amorphous Si42C10O64 cell representing H-free SiOC with 9 at.% C, reaction Si-C + HF → Si-F + H-C of one molecule with one Si-C bond, one typical bond, r(Si–C) = 1.89 Å, CN(attacked Si) = 3 O + 1 C, CN(leaving C) = 4 Si, θ at C = 107°, 114°, 117° relative to the bond
functional: r²SCAN+rVV10
remark: the glass is a bond-switching model
ΔE_ZPE (free gas + empty glass → pre-reactive complex): 0.08 eV
zero-point energy correction to the transition-state energy relative to the free gas and the empty glass: -0.03 eV
zero-point energy correction to the reaction energy (relative to the free gas and the empty glass): 0.14 eV